DFT results

Calculations on the (10-10) surface of Mg6MnGa2 (space group P-62m) (6.9 Å film) with MS1 (remark: not the ground state) yield a magnetic moment of 0.48 Bohr magnetons per atom.
With HSE06, we obtain for the Pt_{Ni} defect in Nb3Ni (space group Pm-3n) (substituted fraction x = 1/8) a density of states N(E) averaged over approximately EF ± 0.4 eV of 0.814 states/eV per atom.
Calculations on the (10-10) surface plane of Hf6AuAs2 (space group P-62m) (12.8 Å thick film) with HSE06 yield a density of states N(E) averaged over approximately EF ± 0.2 eV of 0.654 states/eV per atom.
Calculations on the (100) surface plane of HfNb2Ga2 (space group P4/mbm) (17.5 Å thick film) with r²SCAN+SOC yield a surface energy per unit area of 2.64 J/m2.
With r²SCAN, we obtain for the (100) surface of LaGe (space group Cmcm) (9.1 Å film) a surface energy per unit area of 1.26 J/m2.
With r²SCAN, we obtain for a neutral P-on-Ni antisite in MgNi4P2 (space group P42/mnm) (28-atom cell) a density of states N(E) averaged over approximately EF ± 0.4 eV of 0.502 states/eV per atom.
Calculations on PtTaNbS4Se2 (space group Cm) with vdW-DF3-opt1 yield a density of states N(E) averaged over approximately EF ± 0.4 eV of 0.167 states/eV per atom.
Calculations on the Sb_{Nb} defect in a sheet of HfNb2Se6 (substituted fraction x = 1/6) with HSE06 (remark: doubtful: it includes the strain energy of another functional's geometry) yield an energy of substitution of 2.16 eV.
With HSE06, we obtain for a thin film exposing the (100) face of PdAu2Sn6 (~10 Å thick, indexed on the ordered crystal's axes, outermost Sn replaced by Ge) a work function φ of 4.59 eV.
Calculations on the (100) surface of D023 MgAg3 (space group I4/mmm) (8.1 Å film) with HSE06 (remark: doubtful: it includes the strain energy of another functional's geometry) yield a surface energy per unit area of 0.94 J/m2.
Calculations on the (100) surface plane of BaMg2Sn2 (space group P4/nmm) (9.7 Å thick film) with r²SCAN yield a nearest-neighbor distance averaged over all atoms of 3.019 Å, a slab thickness between the outermost nuclei of 7.956 Å and a shortest interatomic distance of 2.775 Å.
Calculations on MnNiCu2 (space group P4/mmm) with PBEsol yield a density of states N(E) averaged over approximately EF ± 0.4 eV of 0.527 states/eV per atom, a spin polarisation near the Fermi level of -42.17 % and a max. atomic spin moment ms of 3.583 μ_B.